DFT results

[rev-vdW-DF2] O2 adsorbed on the Ru(0001) surface precovered with 5.9 × 10^14 C2H5/cm², slab cell with a surface area of 1.02 nm² (remark: an adsorbed state may be short-lived): shortest adsorbate-to-substrate O–Ru bond distance = 1.97 Å, d(O–O) in the adsorbate = 1.50 Å